DFT results

According to r²SCAN+rVV10, (Nd, Al) co-substituted perovskite BaTiO₃ (2 Nd on Ba sites and 2 Al on Ti sites per 8 formula units) (single stress-free SQS cell, Cm) (remark: not checked against measurements) has an average Nd bond length of 2.654 angstrom, a shortest bond distance involving neodymium of 2.455 angstrom, an effective coordination number of Nd of 10.8, a maximum Nd displacement from the ideal position of 0.23 angstrom, an average Ba bond length of 2.807 angstrom and a shortest bond distance involving barium of 2.742 angstrom.